Computed values

HSE06 gives iron scandium tantalum sulfide (FeSc2TaS6) [P-31m] an enthalpy of formation of -1.53 eV per atom.
r2SCAN predicts that La3Rh3Sb4 [I-43d] has an enthalpy of formation of -1.01 eV per atom.
r²SCAN+rVV10 gives calcium tin tantalum oxide (CaSnTa2O8) [C2/c] (no spin) an enthalpy of formation of -2.91 eV per atom.
r²SCAN+rVV10 predicts that ordered BiSb1.5P1.5 [P-1] has an enthalpy of formation of 0.03 eV per atom.